Computed values

* trigonal Mg2PbF6 (P-31m, no. 162): DD-RSH-CAM calculated smallest direct gap 9.534 eV
* tetragonal AgPbSeF (P4/nmm, no. 129), -1% biaxial strain in the (001) plane: HSE calculated smallest direct gap 2.394 eV, energy relative to the unstrained cell 1.300 meV/atom, mean in-plane stress, positive in tension -0.917 GPa
* CuPt-ordered Ga2PAs (R3m): HSE06@PBE calculated smallest direct gap 1.782 eV [experiment: GaP0.5As0.5 (alloy, F-43m): smallest direct gap = 2.04 eV (polycrystal, 1e+17 carriers per cm³, 300 K, electroreflectance)]
* K2I3Br (C2/m): PBEsol+D3(BJ) calculated smallest direct gap 1.788 eV